Computed values

Crystal; System; Theory; Remark; Electric quadrupole coupling constant C_Q of the O-17 nucleus [MHz]
InGaZnO4 (amorphous, low density, 4.75 g/cm³); "O atom (bonded to 1 In and 2 Zn; 3.22 Å from the defect) at an O vacancy (charge 0; the missing O was bonded to 2 In and 1 Ga; nearest metals In at 1.7 Å, Ga at 1.7 Å, In at 1.8 Å, Zn at 3.4 Å and In at 3.8 Å)"; LAK on r2SCAN geometries; "such values missed their lab check; a learned potential made the glass"; 4.17